Computed values

Compound	Symmetry	Case	Theory	HSE06+MBD exfoliation energy [meV Å⁻²]
B3AsSe2	R3m	scheme: MBD, parts: layers	HSE06+MBD (on r2SCAN+rVV10's structures, with its gain from restacking)	16.2